B2GP-PLYP-D3(BJ)//ωB97X-D3(BJ) run on electron-induced loss of a singly charged iodine cation from gas-phase SnClI2 leaving neutral SnClI and 2 free electrons (remark: not checked against measurements) finished: thermochemical onset at 0 K = 11.18 eV
r2SCAN run on InGaZnO4 (amorphous, low density, 4.75 g/cm³), O atom (bonded to 1 In, 1 Ga and 1 Zn; 3.99 Å from the defect) at interstitial H (charge -1; as a hydroxyl; nearest metals Ga at 2.4 Å, Ga at 2.5 Å, Zn at 2.5 Å, Zn at 3.2 Å and In at 3.4 Å) (remark: not checked against measurements; a learned potential made the glass; metals trap two of the electrons, and in HSE06 such forms are almost never as stable as charge +1; includes a lasting rearrangement of the glass; without the cell's charged background, about 0.2 eV higher per unit of positive charge; with the core hole its sign may differ) finished: initial-state O 1s core-level shift (CLS) from the mean O binding energy in the defect-free film = 0.52 eV, defect-induced initial-state shift in the O 1s binding energy of the same atom = 0.10 eV